* monoclinic tantalum aluminum germanide (Ta₁₈AlGe₁₁) in C2, (2 0 -1) slab: r2SCAN E_surf 1.76 J m⁻²
* (1 0 0) triclinic Cu₂ZnSiSeS₃ surface in P1: r2SCAN E_surf 0.47 J m⁻²
* HfTi2C in Cmmm, (150) surface: r2SCAN E_surf 2.11 J m⁻²
* monoclinic aluminum ruthenium oxide (AlRuO₄) in P2₁/c, (1 1 -1) slab: r2SCAN E_surf 1.10 J m⁻²
* InSbO4 in P2/c, (11-1) surface: r2SCAN E_surf 1.14 J m⁻²
* tetragonal chromium boride (Cr₃B₂) in P4/mbm, (1 1 0) slab: r2SCAN E_surf 3.31 J m⁻²
* orthorhombic titanium iridium oxide (Ti₃IrO) in Cmcm, (0 1 0) slab: r2SCAN E_surf 2.00 J m⁻²
* (0 0 1) monoclinic Na₂Mn(SO₄)₂ surface in C2/c: r2SCAN+U+rVV10 (remark: perhaps lowered by a distortion) E_surf 0.48 J m⁻²
* cubic scandium mercury nitride (Sc₃HgN) in Pm-3m, (2 1 0) slab: r2SCAN+rVV10 E_surf 2.14 J m⁻²
* monoclinic barium lanthanum sulfide (Ba₃LaS₄) in P2/c, (0 1 1) slab: r2SCAN+rVV10 E_surf 0.74 J m⁻²
* orthorhombic lead magnesium zinc nitride (PbMg₄₀Zn₇N₃₂) in Imm2, (0 1 1) slab: r2SCAN (remark: may be polar) E_surf 1.37 J m⁻²
* (0 1 0) monoclinic CdAl₄P₄Se surface in Cm: r2SCAN+rVV10 E_surf 0.99 J m⁻²
* tetragonal zirconium phosphide (Zr₃P) in P4₂/n, (3 1 0) slab: r2SCAN E_surf 1.88 J m⁻²
* SrMnN2 in P21/c, (100) surface: r2SCAN E_surf 0.68 J m⁻²
* (1 1 0) Al surface: r2SCAN E_surf 1.14 J m⁻²; vs observed: Al (fcc, Fm-3m): mean surface energy 1.14 J/m²
* (1 0 0) monoclinic Cd₄GeS₆ surface in Cc: r2SCAN E_surf 0.41 J m⁻²